First-principles data

compound & space group & case & functional & theoretical band gap E_g [eV] & experiment \\
\hline
TiSSe & P6₃mc & freestanding sheet, 1 layer thick & PBE+D3(BJ) & 0.48 & - \\
SnGeSi₂O₈ & P1 & - & LAK & 3.84 & - \\
ZnGeN2 & P21/c & (010) surface, 12.7 Å film & LDA & 1.62 & bulk ZnGeN2 (Pna21): band gap = 3.3 eV (approximate value) \\
zincblende SiGe & - & - & HSE & 1.16 & Si0.5Ge0.5 (alloy, amorphous): optical gap = 1.45 eV (film, hydrogenated a-Si,Ge:H, about 50 at.% Ge, glow discharge, Tauc plot) \\